First-principles data

Ag4Ba2SbAs3 (space group P-4m2), neutral vacant As site (4-fold site), 30-atom cell by DFT (r2SCAN) (remark: doubtful: the average over energy may be far from the value at the Fermi level itself, and can even change the other way) -> mean density of states in a window of roughly ±0.4 eV centred on EF 0.278 states/eV per atom
AlGa3In2Sb6 (space group Pm), neutral antisite Al on the Ga sublattice (site 3 of 3), 24-atom cell, from the pure elements by DFT (LDA) (remark: doubtful: it includes the strain energy of another functional's geometry) -> defect formation energy -0.1 eV